Computed values

compound & space group & system & method & CBM depth below vacuum [eV] \\
\hline
gallium(II) sulfide & R3m, #160 & nanosheet, 2-layer & HSE06@PBE & 3.62 \\